compound, case, theory, remark, result
I adatom on Rh(111) already carrying 6.0 Cl atoms/nm², cell cross-section 1.01 nm^2, r2SCAN+rVV10//rev-vdW-DF2, the same calculation in rev-vdW-DF2 missed its lab check on clean surfaces; the slab's lower magnetic state isn't used, adsorption energy (negative if bound) -2.93 eV; change in adsorption energy from the clean surface (positive if weaker) 0.69 eV
pyridine adsorbed on β-Si3N4(0001) with 6.0 Si-H and 6.0 NH per nm², "molecular adsorption, coverage 0.67 nm⁻²", r2SCAN+rVV10, not checked against measurements, adsorption energy (negative if bound) -0.49 eV
Si2H6 adsorbed on Ru/Si-terminated CsCl-type RuSi(110) precovered with 3.1 PF3 per nm², 0.97 nm² cell, r2SCAN+rVV10//rev-vdW-DF2, the same calculation in rev-vdW-DF2 missed its lab check on clean surfaces; an adsorbate has partly split; it may split as it lands, adsorption energy (negative if bound) -2.56 eV; change in adsorption energy from the clean surface (positive if weaker) 0.58 eV
Mo(CH2CHCH2)Cp(CO)2 adsorbed on Mo(110) precovered with 9.1 CO per nm², cell cross-section 1.75 nm^2, r2SCAN+rVV10//rev-vdW-DF2, the same calculation in rev-vdW-DF2 missed its lab check on clean surfaces, adsorption energy (negative if bound) -3.39 eV